Calculated properties

compound; symmetry; system; theory; remark; result
TiAl; P4/mmm; cleavage on the (001) plane, L10 structure, cut between atomic planes 2.03 Å apart, with Ti outermost on one side and Al on the other; r2SCAN; -; "broken-bond density 50.6 per nm²; P-wave modulus perpendicular to the plane 185 GPa"
nickel monoaluminide; No. 221; brittle cleavage parallel to the (310) crystallographic plane, cut between atomic planes 0.90 Å apart, with Ni and Al outermost on both sides; r2SCAN; -; "broken-bond density 77.3 per nm²; P-wave modulus perpendicular to the plane 267 GPa"
germanium telluride; No. 160; brittle cleavage parallel to the (11-20) crystallographic plane, polar rhombohedral structure, cut between atomic planes 2.09 Å apart, with Ge and Te outermost on both sides; r2SCAN; -; "broken-bond density 15.0 per nm²; P-wave modulus perpendicular to the plane 92 GPa"
purple plague; No. 225; brittle cleavage parallel to the (110) crystallographic plane, fluorite-type structure, cut between atomic planes 2.12 Å apart, with Au and Al outermost on both sides; r2SCAN; -; "broken-bond density 31.4 per nm²; P-wave modulus perpendicular to the plane 183 GPa"
BN; P63/mmc; cleavage on the (10-10) plane, layered hexagonal structure, cut between atomic planes 1.44 Å apart, with B and N outermost on both sides; r²SCAN+rVV10; -; "broken-bond density 12.3 per nm²; P-wave modulus perpendicular to the plane 926 GPa"
Mo; Im-3m; cleavage on the (310) plane, cut between atomic planes 1.00 Å apart; r2SCAN; -; "broken-bond density 63.7 per nm²; P-wave modulus perpendicular to the plane 465 GPa"
rhodium; No. 225; brittle cleavage parallel to the (100) crystallographic plane, cut between atomic planes 1.90 Å apart; r2SCAN; -; "broken-bond density 55.4 per nm²; P-wave modulus perpendicular to the plane 450 GPa"
aluminum; No. 225; brittle cleavage parallel to the (111) crystallographic plane, cut between atomic planes 2.30 Å apart; r2SCAN; -; "broken-bond density 43.6 per nm²; P-wave modulus perpendicular to the plane 158 GPa"
strontium titanate; No. 221; brittle cleavage parallel to the (100) crystallographic plane, cubic perovskite structure, cut between atomic planes 1.95 Å apart, with Sr and O outermost on one side and Ti and O on the other; r2SCAN; in r2SCAN the structure is unstable, or nearly so, even before it's strained; broken-bond density 32.8 per nm²
Ir; Fm-3m; cleavage on the (211) plane, cut between atomic planes 0.78 Å apart; r2SCAN; -; "broken-bond density 55.3 per nm²; P-wave modulus perpendicular to the plane 721 GPa"
aluminum arsenide; No. 216; brittle cleavage parallel to the (110) crystallographic plane, cut between atomic planes 2.01 Å apart, with Al and As outermost on both sides; r2SCAN; -; "broken-bond density 8.8 per nm²; P-wave modulus perpendicular to the plane 145 GPa"
aluminum nitride; No. 186; brittle cleavage parallel to the (11-20) crystallographic plane, wurtzite structure, cut between atomic planes 1.55 Å apart, with Al and N outermost on both sides; r2SCAN; -; "broken-bond density 14.9 per nm²; P-wave modulus perpendicular to the plane 411 GPa"